Simulation summary

| Formula | System | Method | Remark | Structural relaxation energy of the q = -2 state from the atomic positions of the q = -3 state [eV] | Electron–phonon coupling strength (Huang–Rhys factor) in charge state -2, from the geometry of charge state -3 | ħω_eff, charge state q = -2, along the -2/-3 configuration coordinate [meV] | Structural relaxation energy of the q = -3 state from the atomic positions of the q = -2 state [eV] | Electron–phonon coupling strength (Huang–Rhys factor) in charge state -3, from the geometry of charge state -2 | ħω_eff, charge state q = -3, along the -2/-3 configuration coordinate [meV] |
|---|---|---|---|---|---|---|---|---|---|
| 4H-SiC | Mg on the Si site adjacent to a missing Si atom, at the h site of Si and the k site of Si, spin moment 2 μB in charge state -2 and 3 μB in charge state -3 | DD-r2SCAN | the same atoms are lower as another defect; the spin is unsure; may be a broken-symmetry spin state; the pair isn't bound at some charges; such values missed their lab check | 0.26 | 3.8 | 55 | 0.25 | 3.7 | 54 |